We ran GFN1-xTB (tight binding) on TaMo3Se8 in P-6m2 (remark: doubtful: it relaxed to a cell whose proportions differ from the given one's by over 8%) and found that its near-Fermi-level density of states (DOS, window half-width ≈ 0.4 eV) is 0.338 states/eV per atom. When RuZr5N5 in C2/m is calculated with r²SCAN, the near-Fermi-level density of states (DOS, window half-width ≈ 0.4 eV) is 0.524 states/eV per atom. We ran r²SCAN+D3(BJ) on Y6Rh2Al5ZnGe4 in Amm2 and found that its near-Fermi-level density of states (DOS, window half-width ≈ 0.4 eV) is 0.261 states/eV per atom. When Hf5TiRh8In2 in P2/m is calculated with HISS, the near-Fermi-level density of states (DOS, window half-width ≈ 0.4 eV) is 0.448 states/eV per atom. When HfZrSn2As2 in I-4m2 is calculated with GGA-PBEsol, the near-Fermi-level density of states (DOS, window half-width ≈ 0.4 eV) is 0.432 states/eV per atom and the relative energy vs. P4mm ordering is -1.118 meV per atom. We ran GGA-PBEsol on La4AgPdSn8 in Cm and found that its near-Fermi-level density of states (DOS, window half-width ≈ 0.4 eV) is 0.408 states/eV per atom. When Sr3LaTa2Fe2O12 in P1 (no spin) is calculated with r²SCAN, the near-Fermi-level density of states (DOS, window half-width ≈ 0.4 eV) is 0.529 states/eV per atom and the E − EFM (reference started ferromagnetic) is 1057 meV per Fe atom. When ordered Ta0.25Nb0.75Ni2 in P3m1 (+1% biaxial strain in the (10-10) plane, other dimensions held) is calculated with GGA-PBEsol, the near-Fermi-level density of states (DOS, window half-width ≈ 0.4 eV) is 1.338 states/eV per atom, the E(ε) − E(0) is 3.787 meV per atom and the direction-averaged in-plane stress σip (positive for tension) is 5.095 GPa. We ran r²SCAN on Cd7S5SeTe in R3m and found that its near-Fermi-level density of states (DOS, window half-width ≈ 0.4 eV) is 0.091 states/eV per atom. We ran r²SCAN on La2IrO5 in I4/m (at 5 GPa) and found that its near-Fermi-level density of states (DOS, window half-width ≈ 0.4 eV) is 0.575 states/eV per atom. We ran HSE06 on CrAg2 in I4/mmm and found that its near-Fermi-level density of states (DOS, window half-width ≈ 0.4 eV) is 0.274 states/eV per atom, its highest Γ-point phonon frequency of the simulation cell is 180.8 1/cm and its largest on-site spin moment is 4.199 μB. We ran rev-vdW-DF2 on SiSbTe3 in Cm (Cm order with 33% unlike pairs) and found that its near-Fermi-level density of states (DOS, window half-width ≈ 0.4 eV) is 0.430 states/eV per atom. We ran HSE06 on Mn4FeRu3Ni4Al4 in P-43m and found that its near-Fermi-level density of states (DOS, window half-width ≈ 0.4 eV) is 0.190 states/eV per atom, its DOS spin polarization near EF is 44.35 % and its largest on-site spin moment is 4.056 μB. When TaRuW2Mo2 in I4/mmm is calculated with HSE06, the near-Fermi-level density of states (DOS, window half-width ≈ 0.4 eV) is 0.712 states/eV per atom. We ran r²SCAN on Ti3GaN2 in P6_3/mmc (at 2.5 GPa) and found that its near-Fermi-level density of states (DOS, window half-width ≈ 0.4 eV) is 0.462 states/eV per atom. When Ta5VRhNi in P1 (P1 order with 58% unlike pairs) is calculated with HSE06, the near-Fermi-level density of states (DOS, window half-width ≈ 0.4 eV) is 0.636 states/eV per atom. We ran GGA-PBEsol on Ge2Si11C in Imm2 and found that its near-Fermi-level density of states (DOS, window half-width ≈ 0.4 eV) is 0.078 states/eV per atom. We ran HSE06 on Hf2NiCu3AlGa in P3m1 (+2.25% biaxial strain in the (0001) plane) and found that its near-Fermi-level density of states (DOS, window half-width ≈ 0.4 eV) is 0.298 states/eV per atom. We ran AM05 on Mo3AlC2 in P6_3/mmc (on the lattice of Mo3GaC2) and found that its near-Fermi-level density of states (DOS, window half-width ≈ 0.4 eV) is 0.707 states/eV per atom. We ran GGA-PBEsol on InAu2Sb in Pm and found that its near-Fermi-level density of states (DOS, window half-width ≈ 0.4 eV) is 0.391 states/eV per atom. When Sr2Bi2S7 in Imma is calculated with r²SCAN, the near-Fermi-level density of states (DOS, window half-width ≈ 0.4 eV) is 0.252 states/eV per atom. When MnFe14Al in Cmmm (+1.5% uniaxial strain along [001], other dimensions held) is calculated with GGA-PBEsol, the near-Fermi-level density of states (DOS, window half-width ≈ 0.4 eV) is 1.036 states/eV per atom, the DOS spin polarization near EF is 23.93 %, the largest on-site spin moment is 2.214 μB and the tension-positive uniaxial stress is 5.038 GPa. We ran r²SCAN+D3(BJ) on C18H8N4Te2 in C2/m (+2% biaxial strain in the (001) plane) and found that its near-Fermi-level density of states (DOS, window half-width ≈ 0.4 eV) is 0.127 states/eV per atom, its E(ε) − E(0) is 0.796 meV per atom and its direction-averaged in-plane stress σip (positive for tension) is 0.489 GPa. We ran HSE06 on YTi3N4 in P63/mmc and found that its near-Fermi-level density of states (DOS, window half-width ≈ 0.4 eV) is 0.295 states/eV per atom. We ran r²SCAN+rVV10 on Hf4WSe6Te4 in P3m1 and found that its near-Fermi-level density of states (DOS, window half-width ≈ 0.4 eV) is 0.273 states/eV per atom. We ran GGA-PBEsol on Y5Mo2O12 in C2/m and found that its near-Fermi-level density of states (DOS, window half-width ≈ 0.4 eV) is 0.167 states/eV per atom, its DOS spin polarization near EF is 24.72 % and its largest on-site spin moment is 0.311 μB. When Pt3PdSe8 in R-3m (+1.8% shear strain between [11-20] and [0001]) is calculated with rev-vdW-DF2, the near-Fermi-level density of states (DOS, window half-width ≈ 0.4 eV) is 0.213 states/eV per atom, the E(ε) − E(0) is 0.111 meV per atom and the shear stress is 0.085 GPa. When Ni6Cu5Al in Immm is calculated with EV93, the near-Fermi-level density of states (DOS, window half-width ≈ 0.4 eV) is 1.107 states/eV per atom. When Co6LiZnGa4 in I4/mmm (+0.5% biaxial strain in the (100) plane) is calculated with r²SCAN+SOC, the near-Fermi-level density of states (DOS, window half-width ≈ 0.4 eV) is 0.659 states/eV per atom. When TiTeSe in P-3m1 is calculated with r²SCAN+rVV10, the near-Fermi-level density of states (DOS, window half-width ≈ 0.4 eV) is 0.422 states/eV per atom. When ZrTiPd2Si2 in I-4 is calculated with LDA, the near-Fermi-level density of states (DOS, window half-width ≈ 0.4 eV) is 0.840 states/eV per atom. When Hf5PbSe8 in C2/m is calculated with BEEF-vdW, the near-Fermi-level density of states (DOS, window half-width ≈ 0.4 eV) is 0.462 states/eV per atom.